r2SCAN+rVV10 predicts that the reaction Al(iBu)3 → C12H26Al* + H* (by C-H scission; Al(iBu)3 = triisobutylaluminium) at a full inhibitor layer of butanethiol (bound by BuSH → C4H9S* + ½ H2; 6.1 per nm²) on pristine W(110) (A = 1.48 nm² per cell) (remark: not checked against measurements; from a constrained structure, not a true saddle) has an apparent activation energy relative to the separated reactants of 4.27 eV, a reaction barrier from the adsorbed state of 4.81 eV and an inhibitor-induced shift in transition-state energy (inhibited minus uninhibited surface, each at its best site) of 6.96 eV.